| Compound | Case | Functional | Change in zero-point energy from the separated reactants to the product [eV] |
|---|---|---|---|
| dimerized Si(100)-(2×1) with one terminal Si-F bond per dimer atom | etch step (*Ge)(*Si)(*SiF)SiF + F2(g) → (*Ge)(*SiF)SiF2 + *SiF (F2 breaking the Si-Si back bond; Ge in place of one of the site's Si neighbours), 1.18 nm² supercell | r2SCAN+rVV10 | 0.08 |